DFT results

compound & system & functional & remark & result \\
\hline
freestanding (001)-oriented antipolar Pbca Hf$_{0.5}$Zr$_{0.5}$O$_2$ thin film with a thickness of 6 cation layers & Miller indices referred to a 10.0 × 5.2 × 5.1 Å cell, alternating Hf and Zr planes, under +1.5% biaxial strain, clean surfaces & r2SCAN+rVV10 & not checked against measurements; it may have no barrier to the lower form; only metastable & surface energy (mean of both faces, relative to the equally strained crystal) 2.08 J/m²; energy relative to the bulk monoclinic (P21/c) phase without strain 631.1 meV per cation; energy above the lowest structure found for this film 68 meV per cation; magnitude of the difference between its faces' vacuum levels 0.00 eV \\
isolated slab with 6 metal-atom layers built from bulk non-polar Pbcn ZrO$_2$ in the (010) orientation & indexing cell: 5.0 × 5.6 × 5.2 Å, adsorbates: none & PBEsol on r2SCAN+rVV10 geometries & not checked against measurements; the Pbcn crystal isn't quite a minimum; it may have no barrier to the lower form; only metastable & surface energy (mean of both faces) 2.40 J/m²; energy relative to the bulk monoclinic (P21/c) phase 811.4 meV per cation \\